First-principles data

1. rhombohedral Sc-Ir-Cu-Zn compound Sc4IrCu2Zn (R-3m): PBEsol (remark: without LO-TO splitting) top zone-centre optical mode 254 cm⁻¹
2. (101) tetragonal La-Ag-Cu compound La5Ag4Cu surface (P4/mmm), 3.6 Å thick layer: PBEsol average DOS within approximately ±0.2 eV of the Fermi level 1.688 states/eV per atom
3. tetragonal MgBeSi2P4 (I-4): r2SCAN elastic stiffness coefficient c33 138.0 GPa, elastic stiffness coefficient c44 67.57 GPa, Voigt-Reuss-Hill Poisson ratio ν_VRH 0.255, longitudinal acoustic velocity (polycrystalline average) 8.182 km s⁻¹, polycrystalline transverse sound velocity 4.694 km s⁻¹, θD from the mean sound velocity 584.6 K
4. IrCo2Al (P4/mmm): MACE-MPA-0 (machine-learned potential) (remark: doubtful: it relaxed to a cell whose proportions differ from the given one's by over 8%) lowest Γ-point phonon frequency excluding acoustic modes (imaginary reported as negative) 123.0 cm⁻¹
5. tetragonal HfZr4CN4 (I4mm), O replacing N (ON) (site 2 of 4), substitution level 1/20: r2SCAN substitution energy -1.60 eV
6. tetragonal K3ZnF6 (potassium zinc fluoride) (I4/m), neutral Li in an interstitial position (Li_i), 30-atom simulation cell, with respect to the elemental phases: r2SCAN formation energy E_f -5.13 eV
7. hexagonal Mg-Pd-Al-Sn compound Mg3PdAl3Sn2 (P-62m): MACE-MPA-0 (machine-learned potential) K0 57 GPa
8. K2Na2SSe (P4mm), neutral H interstitial, 24-atom cell: PBEsol+D3(BJ) total spin moment per cell 1 Bohr magnetons, maximum local spin moment 0.196 Bohr magnetons
9. rhombohedral La2Pd6P (lanthanum palladium phosphide) (R-3m), (0001)-oriented surface, 17.0 Å thick layer: r2SCAN nearest-neighbor distance averaged over all atoms 2.521 Å, slab thickness d between the centres of the outermost atoms 14.47 Å, closest atom–atom distance 2.388 Å
10. Ta3Mo3S5NSe6, 2D sheet, closely spaced impurity pair: mBEEF (remark: doubtful: it includes the strain energy of another functional's geometry) defect pairing energy (negative when pairing is favourable) -0.744 eV
11. monoclinic Ca5NbO6 (calcium niobium oxide) (C2/m): r2SCAN crystal density 4.104 g/cm³, nearest-neighbor distance averaged over all atoms 2.304 Å, lattice parameter along the a axis 5.781 Å, lattice parameter b 10.01 Å, c 5.781 Å, β (conventional cell) 109.5 degrees
12. La-Au-In compound LaAuIn, (001)-oriented film, approximately 12 Å thick, indexed in the ordered unit cell, with Sr on the outermost La sites: PBEsol nearest-neighbor distance averaged over all atoms 2.904 Å, thickness d from the bottommost to the topmost atom 11.44 Å, substituent–host nearest-neighbor distance in the film 3.180 Å
13. LaU3As4 (Pm-3m): HISS (remark: doubtful: the cells may be in different spin or electronic states, so their differences needn't come from the stated change) maximum local spin moment 2.254 Bohr magnetons
14. monoclinic SrSc2Te4 (strontium scandium telluride) (P2_1/m), Bi replacing Te (BiTe) (next to 3 Sc), substitution level 1/16: r2SCAN calculated energy of the lowest unoccupied state relative to the highest occupied state 0.000 eV
15. HfZrCoSi2 (C2/m): r2SCAN+rVV10 ΔHf -0.89 eV/atom
16. clinoenstatite-type magnesium metagermanate, Mo replacing Mg (MoMg) (site 2 of 2), 25% Mo substitution: PBEsol+DMFT maximum long-time d-shell magnetic moment in the paramagnetic phase 2.806 Bohr magnetons, largest unscreened (instantaneous) d-shell local moment 2.948 Bohr magnetons